Computed values

1. P solute at the Σ5 (310)[001] STGB in bcc W, GB solute coverage = 1.26 atoms nm⁻²: r2SCAN (remark: this method missed its lab check) segregation energy at the most favorable segregation site, referenced to the lowest-energy bulk W site (negative means segregation is favorable) -2.84 eV